{"formula": "Ta₂C", "sg": "No. 164", "case": "dissolved La, chemical-potential range limited by precipitation of the pure elements or by vacancies forming spontaneously, without other compounds as competing phases", "xc": "DFT-r2SCAN", "remark": "this method missed its lab check", "equilibrium activation energy Q for diffusion via Ta vacancies in the Ta-rich limit, measured from its lowest-energy site [eV]": 7.52, "C-rich equilibrium activation enthalpy of diffusion via V_Ta, with its most stable site as the zero of energy [eV]": 6.42}
{"formula": "amorphous In-Zn-O with In:Zn = 1:2", "case": "O atom (bonded to 1 In and 3 Zn; 3.23 Å from the defect) at interstitial H (charge -1; as H on metal; nearest metals Zn at 1.6 Å, In at 2.2 Å, Zn at 2.4 Å, In at 3.1 Å and Zn at 3.1 Å)", "xc": "DFT-r2SCAN", "remark": "such values missed their lab check; a learned potential made the glass; usually not the lowest form at this charge", "¹⁷O NMR quadrupolar coupling parameter C_Q [MHz]": -0.76, "EFG tensor asymmetry": 0.30}
{"formula": "vacant O site with Cl introduced at the defect near the boundary between Al₂O₃ and (001)-oriented Si", "case": "d = 0.2 Å from interface 1 (upper Si(001)/a-Al₂O₃ interface) into amorphous Al₂O₃", "xc": "DFT-HSE06", "remark": "one site in one model", "total spin moment in charge state 0 [Bohr magnetons]": 1, "distance from the Cl atom to its nearest bonded neighbor, Al, in the 0 charge state [Å]": 2.186, "partial charge of the chlorine atom from intrinsic atomic orbitals, charge state 0 [e]": -0.27, "highest Hirshfeld atomic spin density, on Si, q = 0 [Bohr magnetons]": 0.42}
{"formula": "hydroxylated (0001) surface of α-Al₂O₃ with a bridging OH density of 15.3 nm⁻²", "case": "reaction O-AlMeCl* + O3 → O-AlCl(OOOMe)* (oxidant's insertion; following O-H* + AlMe2Cl → O-AlMeCl* + CH4; the grafted Al is bonded to one O and two OH of the surface), periodic surface cell, 1.37 nm²", "xc": "transition-state theory on r2SCAN+rVV10", "remark": "not checked against measurements; a barrierless path may exist; a higher saddle may lie on the way; its electronic state is in doubt; one determinant describes ozone poorly; the saddle covers only a later part of the step", "lg(k/s⁻¹), path start → TS, at 100 °C": 9.8, "lg(k/s⁻¹), path start → TS, at 200 °C": 10.2, "lg(k/s⁻¹), path start → TS, at 300 °C": 10.4, "lg(k/s⁻¹), path start → TS, at 400 °C": 10.6}
{"formula": "reaction Ni(CH2CHCH2)Cp(g) + 2 SiH4(g) → NiSi2(s) + CpH(g) + 3/2 C2H2(g) + 9/2 H2(g)", "xc": "ωB97M-V with measured sublimation enthalpies and rev-vdW-DF2's formation energy of the solid", "remark": "this method missed its lab check", "298 K reaction enthalpy [eV]": 0.61}
{"formula": "SiH3(NMe2) on the adsorbate-free Re(0001) surface", "case": "coverage 0.95 × 10¹⁴ cm⁻², molecular state", "xc": "rev-vdW-DF2", "shortest bond from adsorbate Si to surface Re [Å]": 2.48}
{"formula": "rhombohedral LaAlO₃", "sg": "No. 167", "case": "strontium replacing lanthanum", "xc": "r2SCAN with HSE06 band edges + a polaron self-interaction correction", "remark": "r2SCAN misplaces the host's 4f levels; may be too deep; the host's gap may be too narrow; this method missed its lab check", "(0/1-) acceptor level above the valence band [eV]": 0.62, "(0/1-) acceptor level below the conduction band [eV]": 4.69}
{"formula": "decomposition Mo((CH₃)₃CN)2(N(CH₃)₂)2(a) → Mo((CH₃)₃CN)2(CH₃NCH₂)(N(CH₃)₂)(a) + H(a) on pre-covered Mo(321), 5.4 CH₃ nm⁻²", "case": "cell cross-section 1.67 nm^2", "xc": "RPBE//rev-vdW-DF2", "remark": "the layer rearranges into a higher form than its reference, and a lower one may exist; an adsorbed state may be short-lived; the barrier may be far too high, as the path may not begin at the reactant's lowest pose; the search may have missed a lower arrangement of the layer; the reactant is unbound in this method, so this means little", "reaction barrier measured from the adsorbed reactant [eV]": 1.67}
{"formula": "non-crystalline In–Ga–Zn oxide with [In]:[Ga]:[Zn] = 3:1:2", "case": "Zn atom (neighbours O at 2.01, 2.08, 2.11, 2.13, 2.18 and 2.43 Å; nearest metal Ga at 2.77 Å; 3.75 Å from the defect) at an O vacancy (charge +2; the missing O was bonded to 3 In; nearest metals In at 2.5 Å, In at 2.6 Å, In at 3.0 Å, Zn at 3.2 Å and Zn at 3.4 Å)", "xc": "DFT-r2SCAN", "remark": "not checked against measurements; a learned potential made the glass; without the cell's charged background, about 0.2 eV higher per unit of positive charge; with the core hole its sign may differ", "Zn 1s binding energy shift without final-state effects, relative to the Zn average in the defect-free film [eV]": -0.23, "Zn 1s binding energy shift in the initial-state approximation, relative to the same atom without the defect [eV]": -0.30}
{"formula": "β-Ga₂O₃ (C2/m) with 8.33% V occupancy of the Ga sublattice (N_V = 3.2×10²¹ cm⁻³)", "case": "neutral impurity under periodic boundary conditions, site surrounded by 6 O, cell held at the undoped r2SCAN lattice, without spin-orbit coupling", "xc": "TASK on r2SCAN geometries", "remark": "not checked against measurements", "V d-band center (majority spin, in the conduction band) relative to the valence band maximum [eV]": 5.74, "majority-spin conduction-band V d level, bottom relative to E_VBM [eV]": 5.36, "top of the V d level in the majority-spin channel of the conduction band above the valence band maximum [eV]": 5.98, "occupancy of the V d level in the conduction band, majority spin [%]": 0.0, "percentage of the majority-spin V d level in the conduction band residing on V [%]": 71}
{"formula": "gaseous Mn(OH)(Me-amd)", "case": "name: (N,N'-dimethylacetamidinato)(hydroxo)manganese", "xc": "binary-encounter-Bethe (BEB) theory on G0W0 levels//ωB97X-D3(BJ)", "remark": "not checked against measurements", "total electron-impact ionization cross section at 8 eV [Å²]": 0.0110, "total electron-impact ionization cross section at 10 eV [Å²]": 0.445, "total electron-impact ionization cross section at 12 eV [Å²]": 1.34, "total electron-impact ionization cross section at 15 eV [Å²]": 3.32, "total electron-impact ionization cross section at 20 eV [Å²]": 7.79, "total electron-impact ionization cross section at 30 eV [Å²]": 14.3}
{"formula": "hydroxylated monoclinic HfO2(-111), with 2.3 terminal OH and 2.3 bridging OH per nm²", "case": "S atom (bonded to O and Hf of the surface) of adsorbed atomic S, coverage 0.76 per nm²", "xc": "r2SCAN ΔSCF on r2SCAN+rVV10 geometries", "remark": "not checked against measurements; a bond of the surface opens", "sulfur 2p3/2 core-electron binding energy shift (ΔCEBE) from S bonded to 2 H in gaseous H₂S [eV]": -2.70, "initial-state term of ΔEB(S 2p3/2) relative to S attached to 2 H in H₂S gas [eV]": -0.04, "screening contribution to the S 2p3/2 binding energy shift with respect to S bound to 2 H atoms in gaseous H₂S [eV]": -2.66}